Computed values

L21 TiRu2Sn by HSE06 hybrid DFT => calculated minimum vertical band gap 0.718 eV
Zn6Se5S [#157] by optB86b-vdW+U => hole effective mass (harmonic mean over directions) 0.351 m₀
Zn5Se2Te3 [I-4m2] by DFT (PBEsol) (remark: doubtful) => average ε_∞ 8.575, isotropically averaged refractive index n(λ → ∞) 2.928
CaZrHf2O7 [#5], +1% isotropic strain within the (001) plane by HSE06 hybrid DFT => unit cell dimension a 6.884 Å, b-axis lattice constant 9.361 Å, unit-cell edge length c 5.416 Å, theoretical density 5.800 g cm⁻³, average distance from each atom to its closest neighbor 2.004 Å, minimum first-shell distance around O 1.950 Å